PBE0 run on β-GaS finished: lattice constant a = 3.596 Å, lattice constant c = 17.323 Å [lab value: a = 3.59, c = 15.49 Å (hexagonal, layered)]
MS2 run on In2BP3O12 in P63/m finished: formation energy = -2.1 eV per atom
r2SCAN+rVV10 run on Y2Fe14B in P4_2/mnm finished: lattice constant a = 8.701 Å, lattice constant c = 11.944 Å [lab value: a = 8.757, c = 12.026 Å (tetragonal)]
DFT-HSE06 run on rutile SnO2 in P4_2/mnm (remark: the highest polar mode's) finished: TO phonon at Γ = 599 cm⁻¹